Calculated properties

Formula; Case; Functional; Remark; Result
H-covered Si(110) surface, apart from the reacting sites; reaction GeH3Cl(g) → GeH3* + Cl* (dissociative adsorption) at two bonded surface atoms (bare Si and bare Si), 1.25 nm² surface cell; transition-state theory on HSE06-D3(BJ)//r2SCAN+rVV10 with a ωB97M-V cluster correction; r2SCAN+rVV10 missed its lab check on barriers; "log10 of the rate of crossing the barrier in s⁻¹ (from the gas at 1 Torr, per free site, 400 °C) 4.5; log10 of the rate of crossing the barrier in s⁻¹ (from the gas at 1 Torr, per free site, 600 °C) 3.9; log10 of the rate of crossing the barrier in s⁻¹ (from the gas at 1 Torr, per free site, 800 °C) 3.5; log10 of the rate of crossing the barrier in s⁻¹ (from the gas at 1 Torr, per free site, 1000 °C) 3.3; log10 of the rate constant of crossing the barrier in s⁻¹ (from the adsorbed state, 400 °C) 11.1; log10 of the rate constant of crossing the barrier in s⁻¹ (from the adsorbed state, 600 °C) 11.4"
α-cristobalite SiO₂(101) at a single-silanol coverage of 4.9 groups/nm²; "etch step (*O)TiF3 + HF(g) → *OH + TiF4(g) (HF breaking the last Ti-O back bond; once the site has reacted with 2 HF; Ti in place of the reacting Si atom; the site also has a dative bond to *OH), 1.63 nm² surface cell"; transition-state theory on HSE06-D3(BJ)//r2SCAN+rVV10; "r2SCAN+rVV10 missed its lab check on barriers; a higher saddle may lie on the way; the products lie above the transition state"; "log10 of the rate of crossing the barrier in s⁻¹ (from the gas at 1 Torr, per free site, 25 °C) -6.7; log10 of the rate of crossing the barrier in s⁻¹ (from the gas at 1 Torr, per free site, 250 °C) -3.0; log10 of the rate of crossing the barrier in s⁻¹ (from the gas at 1 Torr, per free site, 600 °C) -1.1; log10 of the rate constant of crossing the barrier in s⁻¹ (from the adsorbed state, 25 °C) -4.6; log10 of the rate constant of crossing the barrier in s⁻¹ (from the adsorbed state, 250 °C) 2.4; log10 of the rate constant of crossing the barrier in s⁻¹ (from the adsorbed state, 600 °C) 6.2"
otherwise H-terminated Si(001)-(2×1) with rebonded SB steps; "reaction GeH4(g) → GeH3* + H* (dissociative adsorption; GeH3 goes to the Ge atom and H to the Si atom) at two neighbouring rebonded atoms at a step's foot (bare Si and bare Ge), 4.73 nm² surface cell"; transition-state theory on r2SCAN+rVV10; this method missed its lab check on barriers; "log10 of the rate of crossing the barrier in s⁻¹ (from the gas at 1 Torr, per free site, 400 °C) 4.4; log10 of the rate of crossing the barrier in s⁻¹ (from the gas at 1 Torr, per free site, 600 °C) 4.1; log10 of the rate of crossing the barrier in s⁻¹ (from the gas at 1 Torr, per free site, 800 °C) 4.0; log10 of the rate of crossing the barrier in s⁻¹ (from the gas at 1 Torr, per free site, 1000 °C) 3.9; log10 of the rate constant of crossing the barrier in s⁻¹ (from the adsorbed state, 400 °C) 11.5; log10 of the rate constant of crossing the barrier in s⁻¹ (from the adsorbed state, 600 °C) 11.6"